| Crystal | Space group | Case | Theory | Result |
|---|---|---|---|---|
| IrRh$_2$Al$_3$ | C2/m | (0 0 1) surface plane, 19.0 Å film | WC | density of states within about 0.2 eV of the Fermi level 0.260 states/eV per atom |
| WMoN | I-4m2 | (1 0 0) surface plane, 4.2 Å film | PBEsol | density of states within about 0.2 eV of the Fermi level 0.863 states/eV per atom |
| tetragonal molybdenum(IV) oxide | - | (1 0 0) surface plane, 11.7 Å film | LDA | density of states within about 0.2 eV of the Fermi level 0.955 states/eV per atom; spin polarisation near the Fermi level 14.39 %; largest spin moment on one atom 1.177 μB |
| ZrTiSi$_4$ | Amm2 | (0 1 0) surface plane, 3.6 Å film | LDA | density of states within about 0.2 eV of the Fermi level 1.021 states/eV per atom |